Calculated properties

| crystal | system | theory | remark | charge-state transition level (0/-1) under the CBM [eV] | charge-state transition level (-1/-2) under the CBM [eV] | charge-state transition level (0/-1) referenced to the VBM [eV] | charge-state transition level (-1/-2) referenced to the VBM [eV] |
|---|---|---|---|---|---|---|---|
| low-density a-InGaZnO$_{4}$ (4.75 g/cm³) with interstitial O | at a site where it rests at charge 0 as a peroxide ion, with O bonded to Ga at 1.84 Å, and O bonded to Zn at 1.90 Å, In at 2.18 Å | DD-PBE0 | a learned potential made the glass; not checked against measurements, and a related check on crystals missed; a single hole may be bound too weakly; one site in one model | 1.12 | 1.91 | 3.00 | 2.21 |